Computed values

When cubic CaTiO3 in Pm-3m (under 2.5 GPa) is calculated with PBEsol, the lattice constant a is 3.828 Å, the density is 4.024 g/cm³, the mean distance to the nearest neighbour is 2.073 Å and the mean distance from the Ti site to its 6 nearest neighbours is 1.914 Å. In experiments on CaTiO3 (E2_1 (perovskite type), Pm-3m) at ambient pressure, a = 3.81 Å (listed as cubic, diffraction). In experiments on CaTiO3 (perovskite, Pnma) at ambient pressure, the density is 4.03 g/cm³ (293 K).
We ran PBE on V6PtPd in P4/mmm (under biaxial strain of -1% in the (001) plane) and found that its lattice constant a is 4.117 Å, its lattice constant c is 6.531 Å, its density is 9.107 g/cm³, its mean distance to the nearest neighbour is 2.627 Å, its shortest distance from Pd to its first shell of neighbours is 2.629 Å and its longest distance from Pd to its first shell of neighbours is 3.265 Å.